compound; case; method; distance from the Re atom to its nearest neighbour, O (charge 0) [Å]; displacement of the Re atom from the lattice site (charge 0) [Å]; distance from the Re atom to its nearest neighbour, O (charge -1) [Å]; displacement of the Re atom from the lattice site (charge -1) [Å]; distance from the Re atom to its nearest neighbour, O (charge -2) [Å]; displacement of the Re atom from the lattice site (charge -2) [Å]
hafnon (HfSiO4); rhenium atom occupying a hafnium lattice site; DD-RSH-CAM; 2.02; 0.36; 2.10; 0.00; 2.12; 0.60